compound; theory; remark; result
C2/c SrAl4O7(001) on Pnma Rb2ZnCl4(010); r2SCAN+rVV10 with HSE06 band edges; -; "Ev(SrAl4O7) - Ev(Rb2ZnCl4) 0.58 eV; Ec(SrAl4O7) - Ec(Rb2ZnCl4) 0.21 eV"
Tm2O2S(01-11) (P-3m1) deposited on BaMoO4(101) (I4_1/a); r2SCAN+rVV10 with HSE06 band edges; 4f levels left out; "Ev(Tm2O2S) - Ev(BaMoO4) 2.97 eV; Ec(Tm2O2S) - Ec(BaMoO4) 1.58 eV"